r²SCAN predicts that hexagonal Cu9Mn3Gd2P7 (P-6) has an intensity reflection coefficient at 450 nm of 46 %, an intensity reflection coefficient at 550 nm of 49 %, an intensity reflection coefficient at 633 nm of 50 % and an intensity reflection coefficient at 650 nm of 50 %. r²SCAN gives monoclinic BiGdBa2O6 (C2/m) a ⟨V_Bader⟩(Ba) of 23.7 Å^3, a ⟨V_Bader⟩(Gd) of 13.9 Å^3, a ⟨V_Bader⟩(Bi) of 12.2 Å^3 and a ⟨V_Bader⟩(O) of 14.7 Å^3.